Computed values

gas-phase reaction C6H5NH2 + Si(NH2)(OSiH3)3 → NH3 + Si(OSiH3)3(NHC6H5), second reactant: a molecular model of an amino group on oxide; surface modeled: silicon oxynitride by ωB97X-D3(BJ) => reaction entropy at 298 K and 1 bar -45.3 J/(mol K), zero-point contribution to the reaction enthalpy -2.1 kJ/mol
the first transition state in the aqueous cleavage of the Si-F bond of Si(OH)3-F by acid hydrolysis with H3O⁺, 3 further explicit waters, etchant at 1 mol/L, associative path; at this point: Si-O forms by B3LYP-D4/C-PCM => Si-F distance (bond to the leaving group) 1.639 Å, magnitude of the imaginary frequency 135 cm-1, Si-O distance (forming bond) 2.279 Å, angle between the forming bond and the bond to the leaving group 179 degrees
α-Al₂O₃ (R3̄c, No. 167), diffusion of interstitial Ge, path: the lowest for long-range travel, charge +4 by DFT-PBEsol (remark: not checked against measurements) => migration barrier 3.42 eV
gas-phase reaction S(NEtMe)2 → S(NEtMe) + NEtMe by r²SCAN-D4//PBE0-D3(BJ) (remark: not checked against measurements) => bond dissociation enthalpy at 298 K 171.2 kJ/mol
4H-SiC, Cd-for-C substitution, site 2b, first coordination shell 4 × Si, average site–Si distance 1.88 Å by DD-RSH-CAM (remark: a charge may not be stable) => transition level above valence band (-1/-2) 3.17 eV, transition level below conduction band (-1/-2) 0.17 eV
H interstitial near the interfaces of a Hf₀.₅Zr₀.₅O₂/SiO₂/Si(001) gate stack, 0.3 Å into the amorphous SiO2 from interface 4, the lower (001) face of Si against SiO2, bonded to 1 O at charge +1, bonded to 1 Si at charge -1 by hybrid DFT (HSE06) (remark: one site in one model) => net spin moment (charge state +1) 0.00 μB, length of the H atom's shortest bond, to O (charge state +1) 0.969 Å, intrinsic atomic orbital (IAO) charge of the H atom (charge state +1) 0.39 e
Ni(tmeda)Cl2 adsorbed on Ni/Si-terminated NiSi(111) precovered with 2.6 Si per nm², 1.54 nm² cell, tmeda: tetramethylethylenediamine by optB88-vdW//rev-vdW-DF2 (remark: the same calculation in rev-vdW-DF2 missed its lab check on clean surfaces; an adsorbed state may be short-lived; it may split as it lands) => change in adsorption energy from the clean surface (positive if weaker) 0.33 eV
Si3Ge (P-4m2) with P on 3.12% of the Ge sites (3.8×10²⁰ cm⁻³), ordered alloy, periodic array of neutral dopants, at the undoped r2SCAN lattice, no spin-orbit coupling by TASK on r²SCAN geometries (remark: the same calculation in HSE06 missed its lab check) => optical effective mass along c (undoped host with as many electrons in rigid bands) 0.345 m_e, optical effective mass perpendicular to c (undoped host with as many electrons in rigid bands) 0.496 m_e
Ni₂Si (Pnma, No. 62) by RPBE on rescaled r²SCAN geometries => bulk density of states at the Fermi level 0.561 states/(eV atom)
L12 Al₃Sc (Pm3̄m, No. 221) by hybrid DFT (HSE06) (remark: not checked against measurements) => Fermi surface area summed over both spins 23.0 Å⁻², mean Fermi velocity 10.6 ×10⁵ m/s, density of states at the Fermi level 0.256 states/(eV atom)
C diffusion from a deeper to a shallower site at Al/Ni-terminated NiAl(110), 1.4 C atoms/nm², from the lowest-energy site at a depth of 2.15–4.3 Å to the lowest-energy site within 2.15 Å below the surface by BEEF-vdW + harmonic transition-state theory on rescaled rev-vdW-DF2 geometries and vibrations (remark: not checked against measurements; a whole plane shifted sideways, so it may depend on the slab's size) => log10 of the rate constant in s⁻¹ (200 °C) 12.1, log10 of the rate constant in s⁻¹ (300 °C) 12.3, log10 of the rate constant in s⁻¹ (400 °C) 12.4
the reaction Ru(PhEt)(chd)* → Ru(chd)* + PhEt* on Ru(0001) precovered with 5.0 H per nm², 1.59 nm² cell, PhEt: ethylbenzene, chd: 1,3-cyclohexadiene by RPBE//rev-vdW-DF2 (remark: the search may have missed a lower arrangement of the layer; the path may rise further; any barrier to entering the layer is left out; only an estimate, as no saddle converged) => energy of the transition state relative to the gas-phase reactant 1.86 eV
IrCl on CO-precovered Ir(111) (7.8 CO/nm²), supercell area of 1.03 nm² by rev-vdW-DF2 (remark: the layer rearranges into a higher form than its reference, and a lower one may exist) => net Bader charge on the adsorbate -0.09 e, work function change on adsorption -0.02 eV, highest harmonic wavenumber of the adsorbate 396 cm-1
gas-phase electron-impact dissociative ionization e + CHF₂CHF₂ → CHF₂CF₂⁺ + H + 2e, parent molecule: 1,1,2,2-tetrafluoroethane by r²SCAN-D4//ωB97X-D3(BJ) => thermochemical threshold energy at 0 K 13.11 eV
Y-doped wurtzite GaN with Y on 16.7% of cation sites, (0001) film, equibiaxial strain 0%, one SQS realization (Ga₄₀Y₈N₄₈), single polarization domain by DFT (r2SCAN) (remark: not checked against measurements) => piezoelectric constant e33 1.29 C/m², piezoelectric constant e31 -0.55 C/m², piezoelectric constant e15 -0.33 C/m², piezoelectric constant e31,f of a clamped film -1.07 C/m²
Ni on free-standing graphene with a quadruple vacancy formed by removing one C and its three nearest neighbours by RPBE on r²SCAN+rVV10 geometries (remark: the same calculation in r2SCAN+rVV10 missed its lab check) => binding energy (at its deepest site, against the free atom, positive if bound) 3.28 eV, energy relative to an adatom on the pristine sheet (at its deepest site) -2.52 eV